Computed values

Task: estimate the r²SCAN result for an ordered alloy with Al on 1 of 8 Ti sites in TiN (Fm-3m) (neutral Ti7AlN8 cell of symmetry Fm-3m, in tension along [100], other stresses relaxed) (remark: not checked against measurements; earlier instabilities weren't tested; the pure host has one before its peak).
Answer: ideal strength in tension (first peak of the true stress vs. strain curve) 33.3 GPa, engineering strain at the peak of the tensile stress–strain curve 15 % and solute-induced relative change in the host's ideal strength in tension -2.3 %

Q: What does PBEsol + non-self-consistent spin-orbit coupling on rescaled r²SCAN geometries give for a free-standing 1.14 nm thick (110) film of WSi2 (tungsten silicide) (I4/mmm, no. 139) (slab of 5 atomic layers, ordered O adlayer (5.6 atoms/nm²) on the top surface, 300 K, transport along [1-1-1]) (remark: not checked against measurements)?
A: The conductance per unit width in the ballistic limit (Fermi energy shifted by -0.2 eV) is 6.14 G₀/nm, the conductance per unit width in the ballistic limit (Fermi energy shifted by -0.1 eV) is 5.83 G₀/nm, the conductance per unit width in the ballistic limit (Fermi energy shifted by +0.1 eV) is 4.62 G₀/nm and the conductance per unit width in the ballistic limit (Fermi energy shifted by +0.2 eV) is 4.17 G₀/nm.

Task: estimate the r²SCAN ΔSCF result for a Ga atom (with a share of the trapped electrons; neighbours O at 1.88, 1.89 and 1.96 Å; nearest metal Ga at 2.39 Å; 1.73 Å from the defect) at an O vacancy with one H 3.7 Å away (charge -1; as H on metal; the missing O was bonded to 1 Ga and 3 Zn; the metals nearest to the vacant site are Ga at 1.3 Å, Ga at 1.7 Å, Zn at 2.3 Å, Zn at 3.3 Å and Zn at 3.4 Å) in amorphous oxide with a metal composition of In:Ga:Zn = 1:3:6 (remark: not checked against measurements; a learned potential made the glass; metals trap two of the electrons, and in HSE06 such forms are almost never as stable as charge +1; without the cell's charged background, about 0.2 eV higher per unit of positive charge).
Answer: Ga 2p chemical shift in binding energy, referenced to the average of all Ga sites in the defect-free film -0.13 eV

Q: What does r²SCAN give for Ag at the Ir(111)/β-Si3N4(0001) coincidence interface (solute coverage 1 atom per 1.60 nm², 25:3 coincidence cell, 30° rotation, Si3N4 strained 3.2% and 3.2%) (remark: this method missed its lab check; an idealized interface, with no sites tried inside the Si3N4; the fracture surfaces are metastable; includes a transfer of charge that parted faces wouldn't have)?
A: The change in Griffith work of interfacial separation per solute atom (Rice-Wang, negative if embrittling), solute on the Si3N4 fracture surface is 0.49 eV and the areal change in work of separation caused by the solute (negative if embrittling), solute on the Si3N4 fracture surface is 0.05 J/m^2.

Task: estimate the HSE result for F on O's site next to Zn on Ga's site in β-Ga2O3 (C2/m) (charge +1, spin 1/2, on the Ga site with 4 O at a mean 1.84 Å and the O site with 3 Ga at a mean 1.91 Å, about C1 symmetry, nucleus: Ga with 6 O at 1.92 to 2.07 Å, 2.03 Å from the atom with the most spin) (remark: the isotropic part lacks core polarization).
Answer: A_iso(⁶⁹Ga) -46.0 MHz and Ga-69 dipolar hyperfine constant A_dip (A∥ = A_iso + 2A_dip) -0.13 MHz

Task: estimate the r²SCAN result for a Zn atom (bonded to 4 O; to 5 O without the defect; 2.43 Å from the defect) at an O vacancy with one H 3.9 Å away (charge +1; as H on metal; the missing O was bonded to 1 In and 3 Zn; the metals nearest to the vacant site are Zn at 2.0 Å, Zn at 2.1 Å, Zn at 2.4 Å, In at 2.5 Å and In at 3.0 Å) in amorphous In-Ga-Zn oxide (In:Ga:Zn = 3:1:1) (remark: such values missed their lab check; a learned potential made the glass).
Answer: electric quadrupole interaction constant C_Q(⁶⁷Zn) -19.6 MHz and EFG tensor asymmetry 0.80

Task: estimate the HSE06 on r²SCAN geometries result for β-Ga2O3 (space group C2/m) doped with 3.2×10²¹ cm⁻³ Ta (8.33% substitution on the Ga sublattice) (charge-neutral periodic doping, site bonded to 6 oxygen atoms, cell fixed to the undoped r2SCAN lattice, dopant site symmetry m, no spin-orbit interaction) (remark: not checked against measurements; dopant states pin the Fermi level, so the carrier count is an estimate).
Answer: E_F relative to the CB edge 1.489 eV

Q: What does CCSD(T)//ωB97X-D3(BJ) give for Br + AlH(CH3)2 → HBr + AlH(CH2)(CH3) (abstraction, gas phase)?
A: The Δ_rH(298 K) is 42.4 kJ/mol.